Calculated properties

monoclinic ordered SbSeBr0.75Cl0.25 in Cm; r2SCAN+D3(BJ); reciprocal of the direction-averaged inverse hole effective mass: 0.851 m_e; highest Gamma-point phonon wavenumber of the calculated cell: 225.8 cm⁻¹; SbSeCl–SbSeBr mixing energy (P63mc endmembers as reference): 0.854 meV per atom
trigonal ScGa4AlSb6 in P3m1; OFR2; reciprocal of the direction-averaged inverse hole effective mass: 0.170 m_e
rhombohedral CaB2HfO6 in R-3c; AM05; reciprocal of the direction-averaged inverse hole effective mass: 2.045 m_e
monoclinic Rb2PdF2IBr in Pm; r2SCAN+D3(BJ) (remark: doubtful); reciprocal of the direction-averaged inverse hole effective mass: 1.241 m_e
rhombohedral ordered Cs1.5Li1.5Bi in R-3m; LDA (remark: doubtful); reciprocal of the direction-averaged inverse hole effective mass: 1.128 m_e
SrGeF6 in R-3m; r2SCAN; reciprocal of the direction-averaged inverse hole effective mass: 2.781 m_e
orthorhombic TlPSSe2 in Immm; LDA (remark: doubtful: it relaxed to a cell whose proportions differ from the given one's by over 8%); reciprocal of the direction-averaged inverse hole effective mass: 0.533 m_e
AgZn2AlS4 in I-42m; PBEsol; reciprocal of the direction-averaged inverse hole effective mass: 0.532 m_e; arithmetic mean of the Voigt and Reuss shear moduli: 28.06 GPa; Hill-averaged Young's modulus: 75.08 GPa; elastic modulus C11: 100.5 GPa; elastic modulus C12: 65.21 GPa; elastic modulus C13: 66.00 GPa
Na3YO3 in Pm-3m; OFR2; reciprocal of the direction-averaged inverse hole effective mass: 0.718 m_e
Ca6Se3TeS2 in C2/m; HLE16; reciprocal of the direction-averaged inverse hole effective mass: 0.662 m_e
tetragonal HgBeC4N4S4 in I-4; vdW-DF3-opt1; reciprocal of the direction-averaged inverse hole effective mass: 2.160 m_e
orthorhombic HgP2 in Pna21; HLE17; reciprocal of the direction-averaged inverse hole effective mass: 0.532 m_e
cubic Ba4Te3O in Pm-3m; r2SCAN; reciprocal of the direction-averaged inverse hole effective mass: 1.381 m_e
rhombohedral KLi2P in R3m; LDA; reciprocal of the direction-averaged inverse hole effective mass: 0.574 m_e
hexagonal RbAlSi in P-6m2; rSCAN; reciprocal of the direction-averaged inverse hole effective mass: 0.266 m_e
tetragonal BaMgZrSe4 in P4/nbm; r2SCAN (remark: doubtful); reciprocal of the direction-averaged inverse hole effective mass: 0.949 m_e
MgCd2Zn2O5 in Imm2; r2SCAN; reciprocal of the direction-averaged inverse hole effective mass: 0.578 m_e
monoclinic ordered YOI0.25Br0.75 in Cm; rVV10; reciprocal of the direction-averaged inverse hole effective mass: 0.773 m_e; arithmetic mean of the Voigt and Reuss shear moduli: 19.37 GPa; Hill-averaged Young's modulus: 50.17 GPa; highest Gamma-point phonon wavenumber of the calculated cell: 500.1 cm⁻¹; YOBr–YOI mixing energy (R-3m endmembers as reference): 0.580 meV per atom; Poisson's ratio (Hill): 0.295
tetragonal ordered NaIn0.5Ga0.5Se2 in I-4; r2SCAN+D3(BJ)-ATM; reciprocal of the direction-averaged inverse hole effective mass: 0.545 m_e; highest Gamma-point phonon wavenumber of the calculated cell: 253.2 cm⁻¹; NaGaSe2–NaInSe2 mixing energy (I-42d endmembers as reference): 2.032 meV per atom
hexagonal LiTiNO in P-6m2; r2SCAN; reciprocal of the direction-averaged inverse hole effective mass: 1.143 m_e
orthorhombic AgHSe in Aem2; mBEEF; reciprocal of the direction-averaged inverse hole effective mass: 0.500 m_e
rhombohedral Ge3Si11 in R3m; PBEsol; reciprocal of the direction-averaged inverse hole effective mass: 0.193 m_e; arithmetic mean of the Voigt and Reuss shear moduli: 59.72 GPa; Hill-averaged Young's modulus: 146.2 GPa; elastic modulus C11: 175.9 GPa; elastic modulus C12: 49.67 GPa
rhombohedral RbLi2P in R-3m; PBEsol+D3(BJ); reciprocal of the direction-averaged inverse hole effective mass: 0.414 m_e
Na3InI6 in R-3; r2SCAN; reciprocal of the direction-averaged inverse hole effective mass: 0.773 m_e; highest Gamma-point phonon wavenumber of the calculated cell: 149.6 cm⁻¹